crystal; symmetry; system; functional; calculated energy gap [eV]
PbSn; R-3m; +3% biaxial strain in the (10-10) plane; PBE; 0.00